Task: estimate the ωB97X-D3(BJ) result for the formation of SiBr<sub>3</sub> and SiH<sub>3</sub>Br from SiBr<sub>4</sub> and SiH<sub>3</sub> via gas-phase abstraction.
Answer: Si-Br distance (new bond in the second product) 2.21 Å, Si-Br Mayer bond order (new bond in the second product) 1.13 and Hirshfeld charge on the Si in the second product 0.31 e

Task: estimate the B3LYP-D4/C-PCM result for the first transition state in the aqueous cleavage of the Si-Br bond of SiH(SiH3)2-Br (a cluster model of silicon after a halogen's etch) by HF2⁻ (3 further explicit waters, etchant at 1 mol/L, associative path; at this point: Si-F forms and H transfer).
Answer: Si-Br distance (bond to the leaving group) 2.381 Å, magnitude of the imaginary frequency 72 cm-1, Si-F distance (forming bond) 2.359 Å and angle between the forming bond and the bond to the leaving group 177 degrees